First-principles data

Q: What does rev-vdW-DF2 give for BI₃* on B-precovered Mo(110), 23.2 B nm⁻² (A = 1.12 nm²) (remark: an adsorbed state may be short-lived)?
A: The nearest-neighbour I_ads–B_surf distance is 2.32 angstrom, the shortest adsorbate-surface B-B bond length is 1.72 angstrom and the longest I-B bond length in the adsorbate is 2.56 angstrom.